First-principles data

O8Pa3Th (R-3m, rhombohedral) by DFT (r2SCAN) → D(EF) with spin-orbit interaction 0.77 per eV per atom
BaCl8In2Pa (Pmmm, orthorhombic) by r2SCAN+rVV10 → effective mass of electrons along the crystallographic b axis 35 m0
Cu3Te4Zn (P-43m, cubic) by DFT (r2SCAN) → plasma frequency 4.11 eV, Fermi-surface rms average of vF 5.30 ×10⁵ m/s, ρλ 18.0 ×10⁻¹⁶ Ω m²
Ta2V3Rh (P63/mmc) by DFT (r2SCAN) → small-sphere absorption in water over the 400–700 nm range 11 μm²/μm³, small-sphere absorption in water over the 700–1350 nm range 3.6 μm²/μm³
CaIr3Ni2 (P6/mmm, hexagonal) by DFT (r2SCAN) → small-sphere absorption in water over the 400–700 nm range 9.8 μm²/μm³, small-sphere absorption in water over the 700–1350 nm range 3.3 μm²/μm³
CoF5La (C2/c, monoclinic) by r2SCAN+U shifted to the HSE06 gap → lowest photon energy with direct absorption coefficient α_dir ≥ 1 μm⁻¹ 6.23 eV, theoretical absorption threshold measured from the band-gap energy 1.09 eV, lowest photon energy with direct absorption coefficient α_dir ≥ 10 μm⁻¹ 7.48 eV, absorption coefficient at 589 nm from direct transitions 0.00 per μm, ideal solar conversion efficiency of a 0.5 micron thick PV cell without phonon-assisted absorption 0.0 %
SrAlGeF (P4/nmm) by DFT (r2SCAN) → elastic stiffness C11 128 GPa, elastic stiffness C12 29.4 GPa, elastic stiffness C13 34.5 GPa, elastic stiffness C33 82.3 GPa, elastic stiffness C44 33.5 GPa, elastic stiffness C66 30.0 GPa
Se2Te3Y6 (R-3m, rhombohedral) by r2SCAN+rVV10 → zz component of the Se electric-field-gradient tensor in its principal axis system -1.44 ×10²¹ V/m², asymmetry parameter η of the Se EFG tensor 0.00
TbTmH2Br4 (P-6m2) by r2SCAN+rVV10 → electron density-of-states effective mass 4.8 m0, Nc at 300 K 2.6e+20 cm^-3, ΔE to next CB 0.12 eV, mh* 1.5 m0, valence-band density-of-states effective mass 1.8 m0, hole effective density of states (Nv) at 300 K 6.3e+19 cm^-3
MoTa3 (Pmma, orthorhombic) by DFT (r2SCAN) → formation energy from the elements -0.11 eV per atom
MgFeRu4Ga2 (P4/mmm) by DFT (r2SCAN) → modulus of rigidity 102 GPa, E 263 GPa, Poisson's ratio 0.28, D_calc 9.56 g/cm^3, bulk modulus of elasticity 203 GPa, universal anisotropy factor AU 0.70
Ba2LaSbO6 (C2/m) by DFT (r2SCAN) → effective mass of electrons 0.67 m0
As3Se4 (R-3m, rhombohedral) by r2SCAN+rVV10 → theoretical bandgap energy 0.00 eV
TiNbCAs (P-6m2) by DFT (r2SCAN) → small-sphere absorption in water over the 400–700 nm range 13 μm²/μm³, small-sphere absorption in water over the 700–1350 nm range 4.1 μm²/μm³
DyGeIr (Pnma, orthorhombic) by DFT (r2SCAN) → D(EF) with spin-orbit interaction 0.32 per eV per atom
Ag4InMg2 (P1, triclinic) by DFT (r2SCAN) → Bader partial charge averaged over Mg sites 1.51 e, Bader partial charge averaged over Ag sites -0.68 e, Bader partial charge averaged over In sites -0.28 e